At the MACE-MPA-0 (machine-learned potential) level, Ru₂Co₂NiRh [Pmm2, No. 25] shows a volume of 12.7 Å³ per atom.

At the DFT-r2SCAN level, Ir substituting for Ti in LiNbO3-type ZnTiO3 [R3c] (1 in 8) (remark: doubtful: differences from other cells or methods may come from unequal k-meshes, smearings or other settings) shows a largest spin moment on one atom of 0.542 μB.

At the DFT-HSE06 level, the (11-20) surface of Al2PSb [R3m] (8.2 Å film) shows an electron affinity of 4.07 eV.

At the DFT (LDA) level, a (100)-oriented Sr₂CoPtO₆ surface [I4/m, No. 87] (t_film = 5.2 Å) shows a calculated band gap of 0.00 eV.

According to DFT-HSE06, a (010)-oriented NbVSb₄ surface [Cm, No. 8] (t_film = 3.6 Å) has a work function of 4.74 eV.

At the r²SCAN+D3(BJ) level, Ga₈TeSe₃S₄ [Cm, No. 8] shows a lattice constant a of 32.79 Å, a lattice constant b of 3.713 Å, a lattice constant c of 6.406 Å and a β of the conventional cell of 101.2 °.

At the DFT-HSE06 level, LaAg4In8 [C2/m] shows a density of states within about 0.4 eV of the Fermi level of 0.310 states/eV per atom.

At the DFT-PBEsol level, IrCo₂NiGa₄ [R-3m, No. 166] shows a density of states within about 0.2 eV of the Fermi level of 0.495 states/eV per atom, a spin polarisation near the Fermi level of -26.03 % and a largest spin moment on one atom of 0.539 μB.

At the HSE12s level, the point defect Au_Ag in AgSnBi [F-43m, No. 216] (x_Au = 25%) (remark: doubtful) shows a density of states within about 0.4 eV of the Fermi level of 0.359 states/eV per atom.

At the DFT-PBEsol level, the point defect Al_Sn (next to 1 Pt and 1 Sn) in Sr₃PtSn₃ [P-1, No. 2] (1 out of 12) shows a substitution energy of 0.96 eV.

At the DFT-PBEsol level, vanadium incorporated on the W sublattice in SrWGaO₅ [C2/c, No. 15] (1 out of 4) shows a density of states within about 0.4 eV of the Fermi level of 0.305 states/eV per atom, a spin polarisation near the Fermi level of 31.63 %, a net spin moment of the cell of 2.679 μB and a largest spin moment on one atom of 1.220 μB.

According to HSE12s, a slab cut parallel to the (110) plane of Zr₃Ti₂Zn (t ≈ 9 Å, outermost Ti atoms replaced with Mn) has a density of states within about 0.2 eV of the Fermi level of 0.821 states/eV per atom.

At the DFT-r2SCAN level, the point defect In_Al (site 3 of 3) in Co₅NiAl₆ [P2/m, No. 10] (1 out of 18) shows a lattice constant a of 6.388 Å, a lattice constant b of 2.842 Å, a lattice constant c of 8.063 Å, a mean distance from the doped site to its 8 nearest neighbours of 2.537 Å and a change in volume per atom of 1.835 %.

At the DFT-r2SCAN level, the neutral point defect Hᵢ in La₂HfO₅ [Cmcm, No. 63] (48-site supercell) shows a net spin moment of the cell of 1 μB and a largest spin moment on one atom of 0.043 μB.

According to MACE-MPA-0 (machine-learned potential), the point defect Zr_Ca in CaIr₂Sn₂ [Cmme, No. 67] (1 out of 6) has a substitution energy of 0.95 eV.

According to PBEsol+DMFT, CoPt3 [P-6m2] has a largest lasting moment of a d shell in the paramagnet of 1.631 μB and a largest instantaneous moment of a d shell of 1.926 μB.